First-principles data

Experiment gives Mg2SnO4 (Fd-3m) a density of 4.74 g/cm³. r²SCAN predicts that magnesium orthostannate (Mg2SnO4) (space group Pbam) has a theoretical density of 4.96 g cm⁻³, an E_compound − E_competing phases of 44 meV/atom and an atomization energy per atom of 5.03 eV per atom.
r2SCAN+rVV10 gives Ti12N13 (space group P-3m1) a theoretical density of 5.33 g cm⁻³, an E_compound − E_competing phases of 74 meV/atom, an atomization energy per atom of 6.75 eV per atom and an electronic DOS g(EF) of 0.38 per eV per atom.
r2SCAN+rVV10 gives HfTe2 (space group R-3m) a theoretical density of 7.56 g cm⁻³, an E_compound − E_competing phases of 12 meV/atom, an atomization energy per atom of 4.87 eV per atom and an electronic DOS g(EF) of 0.15 per eV per atom.
r²SCAN gives PdAsTe (space group P213) a theoretical density of 7.94 g cm⁻³, an E_compound − E_competing phases of 32 meV/atom, an atomization energy per atom of 3.38 eV per atom and an electronic DOS g(EF) of 0.51 per eV per atom.
r²SCAN predicts that CsTa9W4GaBi4 (space group Pmma) has a theoretical density of 12.66 g cm⁻³, an E_compound − E_competing phases of 113 meV/atom, an atomization energy per atom of 6.16 eV per atom and an electronic DOS g(EF) of 0.62 per eV per atom.
r2SCAN+rVV10 gives Cu2TiMo3Se8 (space group R-3m) a theoretical density of 6.89 g cm⁻³, an E_compound − E_competing phases of 102 meV/atom and an atomization energy per atom of 4.43 eV per atom.
r2SCAN+rVV10 predicts that YBiAsI3 (space group P3) has a theoretical density of 5.05 g cm⁻³, an E_compound − E_competing phases of 67 meV/atom and an atomization energy per atom of 3.42 eV per atom.
r²SCAN gives DyPtIn (space group P-62m) a theoretical density of 12.17 g cm⁻³, an E_compound − E_competing phases of -69 meV/atom and an electronic DOS g(EF) of 0.80 per eV per atom.
r²SCAN gives ordered Mg5.75Zn0.25SbAsN2 (space group P4/mmm) a theoretical density of 4.06 g cm⁻³, an E_compound − E_competing phases of 16 meV/atom and an atomization energy per atom of 3.31 eV per atom.
r2SCAN+rVV10 predicts that cesium lithium molybdate (CsLiMoO4) (space group F-43m) has a theoretical density of 3.40 g cm⁻³, an E_compound − E_competing phases of 11 meV/atom and an atomization energy per atom of 5.15 eV per atom.
r²SCAN gives LaAlBr6 (space group Pnna) a theoretical density of 3.15 g cm⁻³, an E_compound − E_competing phases of 3 meV/atom and an atomization energy per atom of 3.73 eV per atom.
PBEsol gives diyttrium carbide (Y2C) (space group R-3m) a theoretical density of 4.71 g cm⁻³ and an electronic DOS g(EF) of 0.63 per eV per atom.
r²SCAN gives Rb2Ti2O5 (space group P-43m) a theoretical density of 3.07 g cm⁻³, an E_compound − E_competing phases of 129 meV/atom and an atomization energy per atom of 5.56 eV per atom.
r2SCAN+rVV10 predicts that KSc2HfTaN5 (space group P63/mmc) has a theoretical density of 7.55 g cm⁻³, an E_compound − E_competing phases of 32 meV/atom, an atomization energy per atom of 6.61 eV per atom and an electronic DOS g(EF) of 0.04 per eV per atom.
In experiments on CaO (Fm-3m), the density is 3.32 g/cm³ (293 K, approximate) and the cohesive energy is 1062.1 kJ/mol (atomization enthalpy from thermochemical formation enthalpies). r²SCAN predicts that calcium oxide (CaO) has a theoretical density of 3.39 g cm⁻³, an E_compound − E_competing phases of -968 meV/atom and an atomization energy per atom of 5.68 eV per atom.
r²SCAN gives Co2NiCuAl6 (space group P3m1) a theoretical density of 4.89 g cm⁻³, an E_compound − E_competing phases of 30 meV/atom, an atomization energy per atom of 4.40 eV per atom and an electronic DOS g(EF) of 0.37 per eV per atom.